Compound & Space group & System & Method & Remark & Result \\
\hline
the gas-phase dissociative electron attachment e⁻ + AlCl(NHMe) → AlCl⁻ + NHMe & - & - & r2SCAN-D4//ωB97X-D3(BJ) & not checked against measurements & thermochemical reaction threshold ΔE(0 K) 1.98 eV \\
gaseous MoCl2(OiPr) & - & name: dichloro(isopropoxo)molybdenum & ωB97M-V//ωB97X-D3(BJ) & not checked against measurements & adiabatic electron affinity (AEA) 1.72 eV \\
gaseous RuCl & - & name: ruthenium monochloride & ωB97X-D3(BJ) & - & interatomic distance d(Ru-Cl) 2.265 Å \\
bare AlN(10-10) & - & surface Al atom (bonded to 3 N, and to Cl of the adsorbate; level with the adsorbate-free surface's top heavy atom) beside reacted AlMe2Cl (split into CH3AlCl (on Al and N) and CH3 (on Al)), coverage 1.08 per nm² & r2SCAN on r2SCAN+rVV10 geometries & other products may be lower & initial-state Bader charge of Al (no core hole) 2.38 e; atoms-in-molecules (AIM) charge on Al with the core vacancy present and its charge counted 2.60 e \\
Rh & Fm-3m & under a constant hydrostatic pressure of 8 GPa, in tension along [100], other stresses relaxed, stress and strain counted from the hydrostatic state & PBEsol & - & σ_true (tension, ε = 1%) 3.73 GPa; σ_true (tension, ε = 2.5%) 9.16 GPa; σ_true (tension, ε = 5%) 17.6 GPa; σ_true (tension, ε = 7.5%) 25.0 GPa; σ_true (tension, ε = 10%) 31.0 GPa \\
neutral loss of OH on electron ionization of gaseous AlF(OH)2 (products: AlF(OH)⁺ + OH + 2 e⁻) & - & - & r2SCAN-D4//ωB97X-D3(BJ) & not checked against measurements & thermochemical reaction threshold ΔE(0 K) 13.34 eV \\
one N atom replacing one O atom in amorphous In-Ga oxide (In:Ga atomic ratio 1:2) & - & charge -1, as a nitride ion, with N bonded to Ga at 1.83 Å, In at 2.04 Å, In at 2.08 Å & r2SCAN & a learned potential made the glass & highest harmonic frequency from a partial Hessian of the defect atoms only 772 cm⁻¹; Bader charge on that N atom -1.50 e \\
reactant complex of the gas-phase abstraction Pt(CH3)2(cod) + Cl → Pt(cyclo[CH2CH2CHCHCH2CHCHCH])(CH3)2 + HCl & - & doublet; cod: 1,5-cyclooctadiene & PBE0-D3(BJ)//ωB97X-D3(BJ) & not checked against measurements & H − H(separated reactants) at 298 K -140.3 kJ mol⁻¹ \\
CaF2(111) & - & ligand transfer F* + AlCl(CH3)2 → Cl* + AlF(CH3)2, which hands Cl to a top Ca atom (originally bonded to 7 F), 1.52 nm² surface cell & r2SCAN+rVV10 & - & length of the newly formed Cl-Ca bond in the product 2.82 Å \\
amorphous SiO2 capped with amorphous Y2O3 & - & Si atom (bonded to 4 O at 1.59 to 1.62 Å; 6.0 Å into the amorphous SiO2 from the interface) in a stack & PBEsol ΔSCF on HSE06 geometries & atoms' shifts narrowly missed their lab check; one small model of the interface; the frozen core made Si's shifts 12% too large in test molecules & ΔBE(Si 2p) vs. the amorphous SiO2 interior mean 0.13 eV; initial-state contribution to the Si 2p core-level shift relative to the mean line inside the amorphous SiO2 0.15 eV; screening contribution to the Si 2p binding energy shift relative to the average in the amorphous SiO2 interior -0.02 eV \\
substitutional Si on Cu sites at the θ-CuAl2 (112)[1-10] symmetric tilt boundary & - & 1.21 at/nm² of solute & LAK + Landauer transport & the same calculation in r2SCAN missed its lab check on pure metals' clean boundaries; may include another fault beside the boundary; a lower structure may exist; the solute hardly binds there; the solute's site lies off the boundary plane; may not be converged & ΔRA relative to the clean boundary 0.070 fΩ m²; resistance–area product (RA) 0.682 fΩ m²; average reflection probability R 39.9 %; Landauer conductance per unit area 0.5855 ×10¹⁵ S/m² \\
Ir(cyclo[C(CHCH3)CHCHCHCH])(CO)2 on Ir(111) & - & - & rev-vdW-DF2 & this method missed its lab check & formation energy w.r.t. Ir(s) + CH4(g) + H2O(g) + H2(g) 7.62 eV \\
rearranged form of bare β-Si3N4(0001), after replacing 2.0 N per nm² by 3 Cl each & - & reaction N(surface) + 3/2 Cl2(g) → 3 Cl(surface) + 1/2 N2(g), 1.50 nm² cell & rev-vdW-DF2//r2SCAN+rVV10 & not checked against measurements; a rebuilt layer, which a real surface needn't reach; its edge-sharing tetrahedra may be unusually reactive & mean reaction energy between zero coverage and this coverage -8.71 eV \\
4H-SiC & - & Ba_Si center, substitutional site 2a, coordination number 4 with C ligands, mean bond length at the site 1.88 Å & r2SCAN with HSE06 band edges & the host's gap may be too narrow & (2+/+) CTL above the VBM 0.79 eV; (2+/+) CTL below the CBM 2.35 eV; (+/0) CTL above the VBM 1.22 eV; donor ionization energy (+/0) 1.92 eV; acceptor ionization energy (0/−) 1.66 eV; (0/−) CTL below the CBM 1.48 eV \\
baddeleyite-type HfO2 & - & La_Hf-V_O associate, charge 0, spin 1/2, on the O site with 3 Hf at a mean 2.08 Å, about C1 symmetry, nucleus: La with 7 O at 2.23 to 3.13 Å, part of the defect, 3.74 Å from the atom with the most spin & r2SCAN on HSE06 geometries & - & atomic spin population (Voronoi partitioning) 0.203 electrons \\
clean copper (111) surface & - & reaction Hf(OiPr)4 → C12H27HfO4* + H* (by C-H scission; Hf(OiPr)4 = tetraisopropoxohafnium) at a full inhibitor layer of acetylacetone (enol) (bound by Hacac → C5H7O2* + ½ H2; 2.7 per nm²), 1.48 nm² supercell & r2SCAN+rVV10 & an unconfirmed saddle; the inhibitors move aside, over an unknown barrier & net Bader charge of the reacting C atom at the TS 0.82 e; net Bader charge of the reacting H atom at the TS -0.26 e \\
an isolated pair of neutral Ar and Cd atoms & - & lowest electronic state found, classical scattering by the repulsive part of the potential, Ar striking Cd at rest, by laboratory energy & scalar-relativistic r2SCAN & not checked against measurements; the basis may hold a barely bound electron too tightly & nuclear stopping cross section per target atom at a projectile energy of 4066 eV 1030 eV Å² \\
Si (Fd-3m) doped with 0.781 at.% substitutional Ga (3.9×10²⁰ cm⁻³) & - & periodic neutral impurities, r2SCAN lattice of the undoped host, spin-orbit coupling neglected & LAK on r2SCAN geometries & not checked against measurements & carrier group velocity at the Fermi surface divided by that of the pristine host band, corrected for the array's zone folding 0.95; spectral weight of the unfolded band at the Fermi surface 87 %; relative Ga weight in the band's Fermi-surface states 5.3 %; Fermi-surface band character from the original atom on the dopant site, before substitution 0.8 % \\
aqueous-phase [ZrF(OH)3(H2O)2] & - & six-coordinate, distorted octahedral, singlet spin state & ωB97M-V/SMD//B3LYP-D4 with no outer waters & - & Wiberg bond order of the Zr–F bond 0.66; smallest Zr–O(hydroxide) Wiberg bond index (WBI) 0.80; highest WBI among the Zr–OH bonds 0.84; minimum Zr–water Wiberg bond order 0.26; largest Wiberg index between zirconium and any aqua ligand 0.29 \\
Nb-doped 2H-WS2 (P63/mmc) with 3.12% of W sites substituted (5.7×10²⁰ cm⁻³) & - & layered bulk, periodic dopants (q = 0), undoped r2SCAN+rVV10 cell, w/o SOC & LAK on r2SCAN+rVV10 geometries & not checked against measurements & Fermi level position below the valence band maximum 0.339 eV; conduction band minimum relative to the Fermi level 1.493 eV \\
a-SiO2 slab with 4.1 surface OH per nm² & - & MoCl5 adsorbed on a full inhibitor layer of butylphosphonic acid (bound by BuPO3H2 + OH* → PC4H10O3* + H2O; 3.4 per nm²), less one molecule per cell,, 1.45 nm² supercell & optB88-vdW//r2SCAN+rVV10 & not checked against measurements; one patch of a glass that a learned potential made; the slab has a lower form & molecular adsorption energy (negative if bound) -1.87 eV \\
neutral Na atom interacting with a neutral Ga atom in vacuum & - & lowest-energy electronic solution found & scalar-relativistic r2SCAN & - & energy separation of the two lowest-lying electronic configurations found at an internuclear distance of 0.5 Å 0.30 eV; energy separation of the two lowest-lying electronic configurations found at an internuclear distance of 0.7 Å 0.13 eV; energy separation of the two lowest-lying electronic configurations found at an internuclear distance of 1.1 Å 0.94 eV; energy separation of the two lowest-lying electronic configurations found at an internuclear distance of 1.2 Å 0.87 eV; energy separation of the two lowest-lying electronic configurations found at an internuclear distance of 1.3 Å 0.80 eV; energy separation of the two lowest-lying electronic configurations found at an internuclear distance of 1.4 Å 0.72 eV \\
α-Al2O3 & - & Na_Al center, lowest formation energy configuration for each q & HSE06 & the supercell may bias an open shell's anisotropy; not checked against measurements & rate of change of formation energy with (001) in-plane biaxial tensile strain at charge 0 -213 meV/%; strain derivative of the defect formation energy for uniaxial stress along [100] (tensile strain positive), charge state 0, minimum over defect orientations -93 meV/%; rate of change of the formation energy with uniaxial-stress tensile strain along [100], q = 0, highest value over orientations -45 meV/% \\
gaseous Me2SO & - & name: dimethyl sulfoxide & ωB97M-V//ωB97X-D3(BJ) & - & O 2p contribution to the hole orbital after ionisation without geometry relaxation 58 %; S 3p contribution to the hole orbital after ionisation without geometry relaxation 20 %; C 2p contribution to the hole orbital after ionisation without geometry relaxation 7 %; S 3s contribution to the hole orbital after ionisation without geometry relaxation 6 %; vacated-MO fraction outside the free atoms' occupied AO shells (vertical ionization) 5 %; root-mean-square (RMS) radius of the orbital from which the electron is removed in vertical ionization 1.5 Å \\